DFT results

initially bare α-quartz SiO2(0001), closed by siloxane bridges, after replacing 3.5 O per nm² by S, 1.44 nm² cell; r2SCAN+rVV10; valence band edge of the top half of the slab, referenced to the vacuum level -7.10 eV; conduction band edge of the slab's upper half on the absolute (vacuum) scale -2.36 eV
β-Si3N4(0001) with 6.0 NH2 and 6.0 NH per nm², band of the rock of NH2 bonded to Si (one mode per cell) at the reacting site after the step N-H* + SiMe3Cl → N-SiMe2Cl* + CH4, 1.5 nm² cell; r2SCAN+rVV10 (remark: not checked against measurements; the product may have lower forms); per-cell infrared absorption intensity for light polarized normal to the surface 10 km/mol